DFT results

orthorhombic Pd8Ge (space group Cmmm)
functional: r2SCAN
density ρ: 11.06 g cm⁻³
formation energy with respect to competing phases: 26 meV atom⁻¹
energy of cohesion: 4.26 eV/atom
D(EF): 1.02 per eV per atom

rhombohedral lutetium borate (LuBO3) (space group R-3c), temperature: 300
functional: Boltzmann equation in PET-MAD, on a structure that the potential relaxed and DFT didn't
relative coherence contribution to the lattice thermal conductivity at room temperature (BTE, machine-learned potential): 4.04 %
fractional four-phonon scattering rate Γ4/Γ_tot of heat-carrying phonons at room temperature from the Boltzmann transport equation (BTE) using an ML interatomic potential: 6.7 %
Λ at κ_cum/κL = 0.5 (MLP-based phonon BTE, 300 K): 28.7 nm
κ_lat (a axis, 300 K, MLIP-BTE): 6.75 W/m·K
bb component of the lattice thermal conductivity tensor at room temperature (BTE with MLIP force constants): 6.75 W/m·K
lattice thermal conductivity along the c axis at room temperature (BTE, MLIP): 7.88 W/m·K

monoclinic Se8S (space group C2)
functional: AMSET without the carriers' screening of phonons (r²SCAN's bands fitted to HSE06's, with spin-orbit coupling)
n-type carrier mobility at 600 K computed with AMSET: 70 cm² V⁻¹ s⁻¹
(S²σ)_max (n-type, T = 600 K, AMSET): 5.9 μW/(cm K²)
Seebeck coefficient calculated with AMSET at 600 K and an electron concentration of 10¹⁹ cm⁻³: -251 uV/K
peak n-type ZT at 600 K with an assumed lattice thermal conductivity: 0.30
electron mobility μe at 600 K along the second-highest-mobility axis (AMSET): 55 cm² V⁻¹ s⁻¹
intrinsic electron–polar-phonon scattering rate at 600 K: 34.3 per ps

zinc blende cadmium sulfide, temperature: 300, mass of: S, mass: 79.0
functional: Boltzmann equation in r²SCAN+rVV10, with S's mass set to 79
average lattice thermal conductivity at room temperature (BTE, r2SCAN) with the atomic mass of one element changed: 9.33 W/m·K
largest principal value of the r2SCAN BTE lattice thermal conductivity tensor at room temperature with the mass of one element artificially altered: 9.33 W/m·K
κ_lat along the lowest-conductivity axis (T = 300 K, BTE, r²SCAN, mass of one atomic species changed): 9.33 W/m·K
κL,max/κL,min at room temperature (r²SCAN, BTE, mass of one element modified): 1.00
isotopically pure average lattice thermal conductivity at room temperature (r2SCAN, BTE, one element's mass changed): 9.57 W/m·K
r²SCAN BTE mode-averaged phonon linewidth normalized by frequency at room temperature with mass substitution on one element: 2.34 %

rhombohedral WK6Rb6O6 (space group R-3)
functional: r2SCAN
absolute reflectance anisotropy between polarizations at 633 nm: 5 points
avg. imaginary dielectric constant from band-to-band transitions (800–2500 nm): 5.6
average C_abs/V of a small sphere in water (λ = 700–1350 nm): 45.0 μm² per μm³
average C_abs/V of a small sphere in water (λ = 400–700 nm): 9.7 μm² per μm³

triclinic ordered AgCdGa0.75Al0.25Te1.5Se1.5 (space group P1), gap: HSE06
functional: r²SCAN with the gap of HSE06, with independent particles
thickness for OD 3 at 193 nm: 51 nm
thin-film refractive index (n) at λ = 193 nm: 2.11
imaginary part of the film's refractive index at 193 nm: 2.05

orthorhombic Fe4PbSr6O10Br4Cl2 (space group Pmm2)
functional: HSE06 with spin-orbit coupling where it matters, averaged at 300 K, over all directions
remark: without spin-orbit coupling
avg. mh* at the HSE06 level: 1.35 m_e

rhombohedral ordered Ba0.25Sr0.75MnO3 (space group R-3m)
functional: r2SCAN
calculated band gap Eg: 0.90 eV